[PBEsol on HSE06 geometries] zinc-blende GaAs (space group F-43m), interstitial W, charge +3, spin 3/2, about Td symmetry, nucleus: W with 4 Ga at 2.69 to 2.70 Å and 6 As at 2.80 to 2.81 Å, part of the defect and with the most spin: Voronoi atomic spin population ρ = 1.724 electrons
[DD-PBE0 on HSE06 geometries] baddeleyite-type HfO2, Sn–W complex (SnHf–WHf), charge +1, spin 1/2, about C1 symmetry, nucleus: Hf with 7 O at 2.03 to 2.24 Å, 3.29 Å from the atom with the most spin: Voronoi atomic spin population ρ = 0.001 electrons
[PBEsol on HSE06 geometries] 4H-SiC (space group P6_3mc), F–Si complex (FC–SiC), 4H polytype, charge 0, spin 1/2, on the quasi-cubic site of C and the quasi-cubic site of C, about C1 symmetry, nucleus: Si with 3 C at 1.86 to 1.88 Å, with the most spin: Voronoi atomic spin population ρ = 0.338 electrons
[r2SCAN on HSE06 geometries] hexagonal La2O3, Hf–vacancy complex (HfLa–VLa), charge -1, spin 1/2, about C1 symmetry, nucleus: La with 7 O at 2.35 to 2.77 Å, 2.5 Å from the atom with the most spin (remark: this charge is never the stable one; not fully relaxed): Voronoi atomic spin population ρ = 0.012 electrons
[r2SCAN on HSE06 geometries] β-Ga2O3 (space group C2/m), Ca–Fe complex (CaGa–FeGa), charge +1, spin 3/2, on the Ga site with 6 O at a mean 2.00 Å and the Ga site with 6 O at a mean 2.00 Å, about C1 symmetry, nucleus: Fe with 6 O at 1.74 to 1.96 Å, part of the defect and with the most spin (remark: the ground state is unsure): Voronoi atomic spin population ρ = 2.451 electrons
[PBEsol on HSE06 geometries] monoclinic ZrO2 (space group P2_1/c), La–N complex (LaZr–NO), charge -1, spin 1/2, on the O site with 4 Zr at a mean 2.21 Å, about C1 symmetry, nucleus: La with 6 O at 2.24 to 2.46 Å and 1 N at 2.44 Å, part of the defect, 2.44 Å from the atom with the most spin (remark: this charge is never the stable one): Voronoi atomic spin population ρ = 0.054 electrons
[DFT-HSE06] ordered Hf0.5Zr0.5O2 (space group Pc), F–W complex (FO–WHf), polar orthorhombic phase, Hf and Zr in alternate (001) planes, charge 0, spin 3/2, on the O site with 2 Hf and 1 Zr at a mean 2.11 Å, about C1 symmetry, nucleus: Hf with 7 O at 2.04 to 2.23 Å, 3.33 Å from the atom with the most spin: Voronoi atomic spin population ρ = 0.007 electrons, d contribution to the site's PAW-sphere spin magnetisation = 0.006 electrons
[PBEsol on HSE06 geometries] zinc-blende InP (space group F-43m), interstitial H, charge 0, spin 1/2, about C3v symmetry, nucleus: P with 4 In at 2.55 to 2.58 Å, 2.58 Å from the atom with the most spin, mean of 3 alike (remark: this charge is never the stable one): Voronoi atomic spin population ρ = 0.066 electrons
[DFT-HSE06] cubic Y2O3 (space group Ia-3), Ca–Si complex (CaY–SiY), charge -1, spin 1/2, on the Y site with 6 O at a mean 2.28 Å and the Y site with 6 O at a mean 2.28 Å, about C1 symmetry, nucleus: Y with 6 O at 2.20 to 2.66 Å, with the most spin (remark: this charge is never the stable one): Voronoi atomic spin population ρ = 0.231 electrons, N_s↑ − N_s↓ in the atom's PAW sphere = 0.017 electrons, p-orbital spin population in the atom's PAW sphere = 0.035 electrons, d contribution to the site's PAW-sphere spin magnetisation = 0.101 electrons, f component of the site's PAW-sphere spin magnetisation = 0.002 electrons
[PBEsol on HSE06 geometries] Si, Pt–S complex (PtSi–SSi), charge -1, spin 1/2, about Cs symmetry, nucleus: Si with 4 Si at 2.36 to 2.39 Å, 4.03 Å from the atom with the most spin, mean of 2 alike (remark: this charge is never the stable one): Voronoi atomic spin population ρ = 0.016 electrons
[DFT-HSE06] alpha-Al2O3, Ga–La complex (GaAl–LaAl), charge +1, spin 1/2, about C1 symmetry, nucleus: La with 10 O at 2.14 to 3.04 Å, part of the defect, 4.16 Å from the atom with the most spin: Voronoi atomic spin population ρ = 0.023 electrons, N_s↑ − N_s↓ in the atom's PAW sphere = 0.002 electrons, p-orbital spin population in the atom's PAW sphere = 0.016 electrons, d contribution to the site's PAW-sphere spin magnetisation = 0.006 electrons, f component of the site's PAW-sphere spin magnetisation = 0.002 electrons
[PBEsol on HSE06 geometries] zinc-blende GaP (space group F-43m), S on P's site next to a vacancy of Ga, charge -1, spin 1/2, about Cs symmetry, nucleus: P with 4 Ga at 2.36 to 2.41 Å, 3.98 Å from the atom with the most spin, mean of 2 alike: Voronoi atomic spin population ρ = 0.039 electrons
[r2SCAN on HSE06 geometries] Ge, C–N complex (CGe–NGe), at the measured lattice, charge 0, spin 1/2, about C3v symmetry, nucleus: Ge with 4 Ge at 2.45 Å, 7.51 Å from the atom with the most spin, mean of 3 alike: Voronoi atomic spin population ρ = 0.007 electrons
[DD-PBE0 on HSE06 geometries] zinc-blende Si0.5Ge0.5, substitutional Au impurity at the Si site (AuSi), an ordered alloy, charge 0, spin 1/2, about Cs symmetry, nucleus: Au with 4 Ge at 2.43 to 2.51 Å, part of the defect, 2.5 Å from the atom with the most spin (remark: not the lowest state that a search found; the ground state is unsure; sensitive to the k-mesh): Voronoi atomic spin population ρ = 0.150 electrons
[r2SCAN on HSE06 geometries] wurtzite GaN (space group P63mc), Cd on Ga's site next to Mg on Ga's site, charge -1, spin 1/2, about Cs symmetry, nucleus: Cd with 4 N at 2.14 to 2.25 Å, part of the defect, 2.25 Å from the atom with the most spin: Voronoi atomic spin population ρ = 0.045 electrons
[DD-PBE0 on HSE06 geometries] Si2N2O (space group Cmc21), B on Si's site next to N on O's site, charge +1, spin 1/2, about C1 symmetry, nucleus: Si with 1 O at 1.60 Å and 3 N at 1.69 to 1.83 Å, 2.74 Å from the atom with the most spin: Voronoi atomic spin population ρ = 0.014 electrons
[r2SCAN on HSE06 geometries] tetragonal rutile SnO2, substitutional Cd impurity at the Sn site (CdSn), charge 0, spin 1, about D2h symmetry, nucleus: Cd with 6 O at 2.12 to 2.15 Å, part of the defect, 2.15 Å from the atom with the most spin: Voronoi atomic spin population ρ = 0.246 electrons